Computed values

1. TiSi2 (Fddd), free-standing 1.24 nm thick (111) film, with a the shortest axis and c the longest, 20 atomic layers, both faces Si-terminated and cut 0.28 Å above the next Si layer, with 4.4 H atoms/nm² adsorbed in an ordered layer on the top face: RPBE on rescaled r²SCAN geometries (remark: not checked against measurements; for the clean film: partly reconstructed from the ideal cut) adsorption energy per H atom (against ½ H2, negative if bound, without zero-point energy) -0.16 eV
2. cubic CoSi (P213), freestanding 0.62-nm-thick (110)-oriented thin film, Si-terminated 12-layer film, both faces cut 0.58 Å above the next Co/Si layer, one-sided ordered H adsorption of 3.7 atoms/nm² on the top: RPBE on rescaled r²SCAN geometries (remark: not checked against measurements) adsorption energy per H atom (against ½ H2, negative if bound, without zero-point energy) -0.12 eV